Simulation summary

PBEsol on HSE06 geometries run on 4H-SiC (P63mc), Al on Si's site next to interstitial F, 4H polytype, charge -1, spin 1/2, on the hexagonal site of Si, about C1 symmetry, nucleus: Si with 1 F at 1.83 Å and 4 C at 1.90 to 1.93 Å, 1.9 Å from the atom with the most spin (remark: this charge is never the stable one; the isotropic part lacks core polarization) finished: isotropic HFCC of ²⁹Si = 16.8 MHz, silicon-29 dipolar hyperfine coupling constant (A∥ − A_iso)/2 = 0.69 MHz
DD-PBE0 on HSE06 geometries run on cubic InP (F-43m), (H(i) + Si(In)) complex, charge +1, spin 1/2, about C3v symmetry, nucleus: Si with 1 H at 1.75 Å and 3 P at 2.27 Å, part of the defect, 3.33 Å from the atom with the most spin (remark: this charge is never the stable one; the isotropic part lacks core polarization) finished: isotropic HFCC of ²⁹Si = -358 MHz, silicon-29 dipolar hyperfine coupling constant (A∥ − A_iso)/2 = -42.2 MHz